Simulation summary

otherwise H-terminated Si(111), band of the Ge-Cl stretch of Cl bonded to Ge (one mode per cell) at the reacting site before the step Cl* + H* → HCl(g) (at two neighbouring top atoms (Ge-Cl and Ge-H)), simulation cell of 1.2 nm²; PBEsol (remark: not checked against measurements; rough, from few k-points); integrated IR absorption intensity per cell, summed over both in-plane polarisations: 0.0 km/mol